Computed values

SevenNet-0 (machine-learned potential) gives TiAgGa (P63/mmc, No. 194) (+1.5% biaxial strain parallel to (0001), zero out-of-plane strain) a strain energy per atom of 6.083 meV atom⁻¹ and a direction-averaged in-plane stress σ_ip (positive for tension) of 3.664 GPa. HSE06+D3 gives Sb2AsS2 (C2/m, No. 12) (+1.5% equibiaxial strain in (100)) a computed smallest direct gap of 0.857 eV, a strain energy per atom of 2.522 meV atom⁻¹ and a direction-averaged in-plane stress σ_ip (positive for tension) of 1.162 GPa. SevenNet-l3i5 (machine-learned potential) predicts that BaIrPbO6 (P312, No. 149) has a K_0 of 69 GPa. LDA+SOC gives PuPd2Si2 (I4/mmm, No. 139) (+2.4% biaxial strain parallel to (110), zero out-of-plane strain) a computed energy gap of 0.00 eV. SG4 gives Lu2Ge2O5 (P-3m1) (on the lattice of Sc2Ge2O5) a reflectance (589 nm) of 25.46 %, an index of refraction at 589 nm of 2.980, an imaginary part of the refractive index at 589 nm of 0.389, an index of refraction at 193 nm of 1.985 and an imaginary part of the refractive index at 193 nm of 1.442. MACE-MPA-0 (machine-learned potential) gives Mg2ZrCu4Ge (P4/mmm, No. 123) a heat of formation of -0.07 eV per atom. LDA (VWN) predicts that hcp Ni (P63/mmc) (-3% biaxial strain in the (10-10) plane) has a net magnetization of 0.58 μB/atom. In experiments on unstrained Ni (Fm-3m), the saturation moment per atom is 0.6 μB (bulk value). TASK gives MgZn3Hg2Te6 (C2, No. 5) a computed smallest direct gap of 1.725 eV. MACE-MPA-0 (machine-learned potential) predicts that ordered Cs0.5Rb0.5LiTe (P4mm, No. 99) has a G_VRH of 10.88 GPa, a Hill Young's modulus E_H of 26.64 GPa, an elastic constant C11 of 37.80 GPa, an elastic constant C12 of 9.28 GPa, an elastic constant C13 of 9.04 GPa and an elastic constant C33 of 20.42 GPa. DFT-HSE06 gives Ba2CuSi2O7 (P-421m, No. 113) (P = 4 GPa) a net magnetization of 0.08 μB/atom. r2SCAN+D3(BJ) gives C6Al2Cl10N2S4 (P-1, No. 2) (P = 0.5 GPa) a computed smallest direct gap of 0.916 eV. r2SCAN+D3(BJ) gives CISb (Pmmn, No. 59) a CBM effective mass of 0.68 m₀. DFT-PBEsol gives Sr2IrPtGa4 (Amm2, No. 38) a heat of formation of -0.64 eV per atom. DFT-PBEsol gives NiPbF6 (R-3) a net magnetization of 0.25 μB/atom. WC predicts that BaPb3 (R-3m, No. 166) has an electronic DOS in a window of about ±0.4 eV centered on the Fermi energy of 0.510 states/eV per atom. LDA (VWN) predicts that Zr5Cu2In (I4/mmm, No. 139) has an electronic DOS in a window of about ±0.2 eV centered on the Fermi energy of 0.863 states/eV per atom.